Calculated properties

cubic NiCoSi in F-43m, no. 216
functional: SevenNet-0 (machine-learned potential)
formation energy: -0.11 eV per atom

Ge2CO6 in C222
functional: DFT-PBE
formation energy: -1.10 eV per atom

rhombohedral Sn2Si2CGe3 in R3m, no. 160
functional: SCAN
remark: doubtful: it includes the strain energy of another functional's geometry
formation energy: 0.52 eV per atom

SnSrHf2O6 in P4/mmm
functional: DFT-PBEsol
formation energy: -2.90 eV per atom

hexagonal RhCo in P-6m2, no. 187
functional: WC
remark: doubtful: it includes the strain energy of another functional's geometry
formation energy: 0.07 eV per atom

orthorhombic ScTaMgAs in Pmmn, no. 59
functional: DFT-r2SCAN
formation energy: -0.16 eV per atom

hexagonal NbMoSe2Te2 in P-6m2, no. 187
functional: r²SCAN+rVV10
remark: doubtful: it includes the strain energy of another functional's geometry
formation energy: -0.63 eV per atom

tetragonal ordered Ta0.5Nb0.5Co3 in P4/mmm, no. 123
functional: MACE-MPA-0 (machine-learned potential)
formation energy: -0.20 eV per atom